formula  symmetry  method  theoretical density [g/cc]  energy relative to competing phases [meV/atom]  atomisation energy per atom [eV per atom]
Al<sub>2</sub>SiTe  P-3m1  r²SCAN  3.26  53  3.71